r2SCAN run on interfacial diffusion of Mn at the Ru(0001)/TiN(111) coincidence interface with Ti-terminated TiN, matched at 16:13 surface cells, rotated by 13.9°, TiN strained by 0.3% and 0.3% (remark: this method missed its lab check; an idealized interface) finished: Mn_Ru–V_Ru pair migration barrier along [2-1-10] = 2.41 eV, Mn_Ru–V_Ru pair migration barrier along [01-10] = 2.41 eV, Em of the Mn interstitial/interstitialcy along [2-1-10] = 1.45 eV, Em of the Mn interstitial/interstitialcy along [01-10] = 1.45 eV
DD-PBE0 on HSE06 geometries run on h-BN, complex of C incorporated on the N sublattice and the B vacancy, at the measured lattice, charge -1, spin 1/2, about C1 symmetry, nucleus: B with 2 N at 1.40 to 1.45 Å and 1 C at 1.56 Å, 1.56 Å from the atom with the most spin (remark: a lower, rearranged state exists) finished: a_iso(¹¹B) = -17.5 MHz, axial part b of the boron-11 hyperfine tensor (where A∥ = a + 2b) = 3.36 MHz, ¹¹B nuclear quadrupole coupling eQV_zz/h = 4.01 MHz, local spin population from Voronoi analysis = 0.070 electrons